First-principles data

[r²SCAN+rVV10] (001)-oriented polar orthorhombic HfO2 (space group Pca2_1) between short-circuited (110)-oriented tungsten electrodes, 8 cation planes thick, bcc W strained to fit the film, abrupt single-domain model, polarization counted from cubic fluorite, with 1/2 N added for each outermost cation at its top interface, polarized toward the top interface (remark: not checked against measurements): top-interface n-type SBH change from its stoichiometric value = -0.39 eV
[TASK on r²SCAN+rVV10 geometries] a shorted capacitor of polar (Pca21) ZrO2 (001) between Mo(110) electrodes, 8 cation planes thick, bcc Mo strained to fit the film, abrupt single-domain model, polarization counted from cubic fluorite, with 1/2 O removed and 1/2 N added for each outermost cation at its top interface, polarized away from the top interface (remark: not checked against measurements): top-interface n-type SBH change from its stoichiometric value = -0.12 eV
[RPBE on r²SCAN+rVV10 geometries] a shorted capacitor of wurtzite Al0.67Sc0.33N (0001) between Ti-ended TiN(111) electrodes, 8 cation planes thick, ordered alloy with zigzag chains of the rarer cation, rock-salt TiN strained to fit the film, abrupt single-domain model, with 1 N removed and 1 O added for each outermost cation at its top interface, polarized toward the top interface (remark: not checked against measurements; the electrode is strained by up to 5.6%; a band edge is near the Fermi level in r2SCAN+rVV10, so carriers may spill into the film): top-interface n-type SBH change from its stoichiometric value = -1.60 eV
[PBEsol on r²SCAN+rVV10 geometries] a shorted capacitor of polar (Pca21) Hf0.5Zr0.5O2 (001) between Mo(110) electrodes, 8 cation planes thick, ordered alloy, bcc Mo strained to fit the film, abrupt single-domain model, polarization counted from cubic fluorite, with Sr in place of all the outermost cations and 1 O removed for each outermost cation at its top interface, polarized toward the top interface (remark: not checked against measurements; the film became distorted at an interface): top-interface n-type SBH change from its stoichiometric value = 1.07 eV
[PBEsol on r²SCAN+rVV10 geometries] a shorted capacitor of wurtzite Al0.67Sc0.33N (0001) between Mo(110) electrodes, 8 cation planes thick, ordered alloy with zigzag chains of the rarer cation, bcc Mo strained to fit the film, single domain, with Y in place of all the outermost cations at its top interface, polarized toward the top interface (remark: not checked against measurements; an interface reacted): top-interface n-type SBH change from its stoichiometric value = 0.23 eV
[r²SCAN+rVV10] Ru(0001)/w-Al0.67Sc0.33N(0001)/Ru(0001) junction in short circuit, 8 cation planes thick, ordered alloy with zigzag chains of the rarer cation, hcp Ru strained to fit the film, abrupt single-domain model, with 1/3 N added for each outermost cation at its top interface, polarized toward the top interface (remark: not checked against measurements): top-interface n-type SBH change from its stoichiometric value = 0.15 eV
[RPBE on r²SCAN+rVV10 geometries] (001)-oriented polar orthorhombic Hf0.5Zr0.5O2 (space group Pca2_1) between short-circuited (110)-oriented tungsten electrodes, 8 cation planes thick, ordered alloy, bcc W strained to fit the film, single domain, polarization counted from cubic fluorite, with Ge in place of all the outermost cations at its top interface, polarized toward the top interface (remark: not checked against measurements; an interface reacted): top-interface n-type SBH change from its stoichiometric value = -0.60 eV
[TASK on r²SCAN+rVV10 geometries] (001)-oriented polar orthorhombic HfO2 (space group Pca2_1) between short-circuited (110)-oriented molybdenum electrodes, 8 cation planes thick, bcc Mo strained to fit the film, abrupt single-domain model, polarization counted from cubic fluorite, with 1/2 N added for each outermost cation at its top interface, polarized toward the top interface (remark: not checked against measurements): top-interface n-type SBH change from its stoichiometric value = -0.56 eV
[PBEsol on r²SCAN+rVV10 geometries] shorted FeCAP made of (001)-oriented Pca21 Hf0.5Zr0.5O2 and (100)-oriented, oxygen-terminated RuO2 electrodes, 8 cation planes thick, ordered alloy, rutile RuO2 strained to fit the film, abrupt single-domain model, polarization counted from cubic fluorite, with 1/2 O added and 1/2 H added for each outermost cation at its top interface, polarized toward the top interface (remark: not checked against measurements; sensitive to spin; sensitive to spin in the reference capacitor; the reference film became distorted at an interface): top-interface n-type SBH change from its stoichiometric value = 1.57 eV
[r²SCAN+rVV10] slab of Pca2_1 Hf0.5Zr0.5O2(111) in contact on both sides with the (111) surface of short-circuited rhodium electrodes, 6 cation planes thick, ordered alloy, fcc Rh strained to fit the film, abrupt single-domain model, polarization counted from cubic fluorite, with 1/2 N added for each outermost cation at its top interface, polarized toward the top interface (remark: not checked against measurements): top-interface n-type SBH change from its stoichiometric value = 0.19 eV
[PBEsol on r²SCAN+rVV10 geometries] shorted FeCAP made of (001)-oriented Pca21 Hf0.5Zr0.5O2 and (111)-oriented, nitrogen-terminated TiN electrodes, t = 8 cation layers, ordered alloy, B1 TiN strain-matched to the film, abrupt monodomain model, P = 0 for cubic fluorite, 1/2 excess O per outermost cation at the top interface, P pointing from bottom to top (remark: not checked against measurements; an electrode reconstructed; an electrode reconstructed in the reference capacitor): top-interface n-type SBH change from its stoichiometric value = -1.48 eV
[r²SCAN+rVV10] a shorted capacitor of polar (Pca21) Hf0.5Zr0.5O2 (111) between Ir(111) electrodes, 6 cation planes thick, ordered alloy, fcc Ir strained to fit the film, abrupt single-domain model, polarization counted from cubic fluorite, with 1/2 O added for each outermost cation at its top interface, polarized toward the top interface (remark: not checked against measurements): top-interface n-type SBH change from its stoichiometric value = 0.36 eV
[TASK on r²SCAN+rVV10 geometries] a shorted capacitor of polar (Pca21) Hf0.5Zr0.5O2 (001) between Si-ended CoSi2(001) electrodes, 8 cation planes thick, ordered alloy, fluorite-type CoSi2 strained to fit the film, abrupt single-domain model, polarization counted from cubic fluorite, with 1/2 O removed and 1/2 F added for each outermost cation at its top interface, polarized away from the top interface (remark: not checked against measurements; the electrode is strained by up to 5.1%): top-interface n-type SBH change from its stoichiometric value = -0.37 eV
[r²SCAN+rVV10] a shorted capacitor of polar (Pca21) Hf0.5Zr0.5O2 (001) between RuAl(110) electrodes, 8 cation planes thick, ordered alloy, CsCl-type RuAl strained to fit the film, abrupt single-domain model, polarization counted from cubic fluorite, with 1 O added for each outermost cation at its top interface, polarized away from the top interface (remark: not checked against measurements; an electrode reconstructed): top-interface n-type SBH change from its stoichiometric value = 0.05 eV
[PBEsol on r²SCAN+rVV10 geometries] (001)-oriented polar orthorhombic ZrO2 (space group Pca2_1) between short-circuited (110)-oriented tungsten electrodes, 8 cation planes thick, bcc W strained to fit the film, abrupt single-domain model, polarization counted from cubic fluorite, with 1/2 O added and 1/2 H added for each outermost cation at its top interface, polarized toward the top interface (remark: not checked against measurements): top-interface n-type SBH change from its stoichiometric value = -0.53 eV
[r²SCAN+rVV10] polar tetragonal (P4mm) BaTiO3(001) slab between the (001) faces of two short-circuited platinum electrodes, 17 cation planes, terminated by BaO, fcc Pt lattice-matched to the film, abrupt interfaces, single-domain polarization, all outermost cations at the top interface substituted by Pb, downward polarization (away from the top) (remark: not checked against measurements): top-interface n-type SBH change from its stoichiometric value = 0.22 eV
[r²SCAN+rVV10] shorted FeCAP made of (001)-oriented Pca21 Hf0.5Zr0.5O2 and (100)-oriented, oxygen-terminated IrO2 electrodes, 8 cation planes thick, ordered alloy, rutile IrO2 strained to fit the film, abrupt single-domain model, polarization counted from cubic fluorite, with 1/2 O added for each outermost cation at its top interface, polarized toward the top interface (remark: not checked against measurements; an electrode reconstructed; the reference film became distorted at an interface): top-interface n-type SBH change from its stoichiometric value = 2.65 eV
[PBEsol on r²SCAN+rVV10 geometries] shorted FeCAP made of (001)-oriented Pca21 Hf0.5Zr0.5O2 and (111)-oriented, tantalum-terminated TaN electrodes, t = 8 cation layers, ordered alloy, B1 TaN strain-matched to the film, abrupt monodomain model, P = 0 for cubic fluorite, 1/2 excess N per outermost cation at the top interface, P pointing from bottom to top (remark: not checked against measurements; an electrode reconstructed; the film became distorted at an interface; an electrode reconstructed in the reference capacitor): top-interface n-type SBH change from its stoichiometric value = -0.83 eV